We ran PBEsol on a 5-atom Au cluster on bare θ-TaN(0001), ending in Ta (unreacted with the surface) (remark: the same calculation in r2SCAN+rVV10 missed its lab check) and found that its energy of the heaped or upright form less the flat-lying form is 1.23 eV.
When a supported Ru_3 cluster on a single layer of MoSe2 (unreacted with the surface) is calculated with r2SCAN+rVV10 (remark: this method missed its lab check), the energy of the heaped or upright form less the flat-lying form is -0.24 eV.
When Rh cluster with 4 atoms on a free-standing MoS2 single layer containing V_S at one in 16 top S sites (unreacted with the surface) is calculated with PBEsol (remark: the same calculation in r2SCAN+rVV10 missed its lab check; rests on an intact structure that is metastable against reacting with the surface), the energy of the heaped or upright form less the flat-lying form is 0.36 eV.
When 5-atom molybdenum cluster on the (0001) surface of ruthenium (unreacted with the surface) is calculated with r2SCAN+rVV10 (remark: this method missed its lab check), the energy of the heaped or upright form less the flat-lying form is 1.33 eV.
We ran r2SCAN+rVV10 on an adsorbed Cu6 cluster on the basal plane of monolayer 1T-HfS2 (unreacted with the surface) (remark: this method missed its lab check; the flat form isn't level) and found that its energy of the heaped or upright form less the flat-lying form is -0.27 eV.
When Ru_3 cluster on the clean RuO2(110) surface (unreacted with the surface) is calculated with RPBE (remark: the same calculation in r2SCAN+rVV10 missed its lab check; rests on an intact structure that is metastable against reacting with the surface; the slab's magnetism may be an artefact; the heaped form may be barely stable, or a saddle), the energy of the heaped or upright form less the flat-lying form is 0.68 eV.
When a 4-atom W cluster on bare TiN(100) (unreacted with the surface) is calculated with r2SCAN+rVV10 (remark: this method missed its lab check; the program warned about an electronic state), the energy of the heaped or upright form less the flat-lying form is 2.22 eV.
When Pt_2 cluster on hydroxylated α-Al2O3(0001) with 15.3 bridging OH groups per nm² (unreacted with the surface) is calculated with PBEsol (remark: the same calculation in r2SCAN+rVV10 missed its lab check), the energy of the heaped or upright form less the flat-lying form is -0.75 eV.
We ran r2SCAN+rVV10 on graphene-supported Co_6 cluster (unreacted with the surface) (remark: this method missed its lab check) and found that its energy of the heaped or upright form less the flat-lying form is -2.47 eV.
When a 4-atom Mo cluster on α-cristobalite SiO2(101) with 2.4 OSiMe3 and 2.4 OH per nm² (unreacted with the surface) is calculated with r2SCAN+rVV10 (remark: this method missed its lab check; may include a change of the surface itself; an atom lies within the surface; rests on an intact structure that is metastable against reacting with the surface; the flat form may be barely stable, or a saddle; the flat form isn't level), the energy of the heaped or upright form less the flat-lying form is -0.56 eV.
We ran PBEsol on a 4-atom Ag cluster on bare TiC(100) (unreacted with the surface) (remark: the same calculation in r2SCAN+rVV10 missed its lab check) and found that its energy of the heaped or upright form less the flat-lying form is -0.05 eV.
When 6-atom molybdenum cluster on the (110) surface of tantalum (unreacted with the surface) is calculated with RPBE (remark: the same calculation in r2SCAN+rVV10 missed its lab check), the energy of the heaped or upright form less the flat-lying form is 1.50 eV.